Simulation summary

a vacancy on the Al sublattice at the Ca-terminated (100) facet of Al2Ca (C15) (ideal cut, lowest-energy termination) was studied in DFT-r2SCAN (remark: not checked against measurements; its lowest form is Ca vacancy plus Ca on Al's site; uses lower magnetic states in which it wasn't relaxed; this ideal face wouldn't be stable in equilibrium), where its Vineyard attempt frequency (along the slower of two perpendicular surface axes) equals 24 THz and its magnitude of the saddle's imaginary frequency (along the slower of two perpendicular surface axes) equals 1.4 THz.
Within DFT-r2SCAN, the Pd atom adsorbed on the Pd termination of Fe2P-type Pd2Si(10-11) (ideal cut, lowest-energy termination) (remark: not checked against measurements; the vibrations may not be converged with the k-points; the crystal distorts easily, so it may depend on the cell; may be far off, as the crystal is nearly unstable; the path runs obliquely to this direction) is found to have a harmonic TST attempt frequency for the [010] hop of 1.1 THz.
a single W vacancy at the bcc-W(111) surface (ideal cut) was studied in DFT-r2SCAN (remark: not checked against measurements; this ideal face wouldn't be stable in equilibrium), where its attempt frequency (Vineyard) equals 72 THz and its TS imaginary frequency (magnitude) equals 1.9 THz.
Within DFT-r2SCAN, the Ir adatom on fcc Ir(311) (ideal cut) (remark: not checked against measurements; uses lower magnetic states in which it wasn't relaxed) is found to have an attempt frequency ν0 (Vineyard) across [0-11] of 4.6 THz and a TS imaginary frequency, magnitude, across [0-11] of 1.3 THz.
the Ru adatom on Si-terminated CsCl-type RuSi(210) (ideal cut, lowest-energy termination) was studied in DFT-r2SCAN (remark: not checked against measurements; uses lower magnetic states in which it wasn't relaxed; this ideal face wouldn't be stable in equilibrium), where its harmonic TST attempt frequency for the [001] hop equals 8.1 THz and its magnitude of the imaginary frequency at the saddle point, along [001] equals 2.0 THz.
Within DFT-r2SCAN, the Al vacancy on Al/Pt-terminated fluorite PtAl2(110) (ideal cut) (remark: not checked against measurements; this ideal face wouldn't be stable in equilibrium) is found to have an attempt frequency ν0 (Vineyard) across [-110] of 9.1 THz and a TS imaginary frequency, magnitude, across [-110] of 3.0 THz.
Within DFT-r2SCAN, V_Al on the Al-terminated D0_22 Al3Hf(101) surface (ideal cut, lowest-energy termination) (remark: not checked against measurements) is found to have an attempt frequency ν0 (Vineyard) across [010] of 5.5 THz and a TS imaginary frequency, magnitude, across [010] of 1.6 THz.
Within DFT-r2SCAN, the Al adatom on Al4Ca(101) (I4/mmm phase, Al-terminated) (ideal cut, lowest-energy termination) (remark: not checked against measurements; this ideal face wouldn't be stable in equilibrium) is found to have an attempt frequency ν0 (Vineyard) across [010] of 42 THz and a TS imaginary frequency, magnitude, across [010] of 2.3 THz.
V_Ni on NiAl(111) (CsCl prototype, Al termination) (ideal cut, lowest-energy termination) was studied in DFT-r2SCAN (remark: not checked against measurements; this ideal face wouldn't be stable in equilibrium), where its attempt frequency (Vineyard) equals 53 THz and its TS imaginary frequency (magnitude) equals 3.5 THz.
the Nb vacancy on Al-terminated D022 Al3Nb(110) (ideal cut, lowest-energy termination) was studied in DFT-r2SCAN (remark: not checked against measurements; a lower path may exist; may include the magnetism of the slab's underside; uses lower magnetic states in which it wasn't relaxed; an unusually large prefactor, for which the harmonic approximation is untested), where its attempt frequency ν0 (Vineyard) across [-110] equals 2300 THz.
the Si adatom on the mixed Ir/Si-terminated IrSi(010) surface (MnP structure) (ideal cut) was studied in DFT-r2SCAN (remark: not checked against measurements; the perfect crystal would probably distort at 0 K; this ideal face wouldn't be stable in equilibrium; the crystal distorts easily, so it may depend on the cell), where its harmonic TST attempt frequency for the [100] hop equals 0.82 THz and its magnitude of the imaginary frequency at the saddle point, along [100] equals 3.1 THz.
the silicon vacancy on the silicon-terminated (112) face of LaSi2 in the ThSi2 structure (ideal cut, lowest-energy termination) was studied in DFT-r2SCAN (remark: not checked against measurements; this ideal face wouldn't be stable in equilibrium), where its attempt frequency ν0 (Vineyard) across [-110] equals 77 THz and its TS imaginary frequency, magnitude, across [-110] equals 5.2 THz.